Calculated properties

At the DFT (PBEsol) level, the (10-10) surface of delafossite PdCoO2 in R-3m (6.6 Å film) shows a density of states within about 0.2 eV of the Fermi level of 0.708 states/eV per atom.